DFT results

Task: estimate the DD-PBE0 on HSE06 geometries result for N on O's site next to interstitial Cu in α-Al2O3 (space group R-3c) (charge +3, spin 3/2, about C1 symmetry, nucleus: Cu with 5 O at 1.91 to 1.98 Å, 1 N at 1.93 Å and 1 Al at 2.28 Å, part of the defect, 1.93 Å from the atom with the most spin) (remark: transition-metal guests' couplings missed their lab check; much of the isotropic part may be the PAW potential's error; the orbital term is left out, and may be large).
Answer: Fermi contact contribution to the ⁶³Cu hyperfine coupling -212 MHz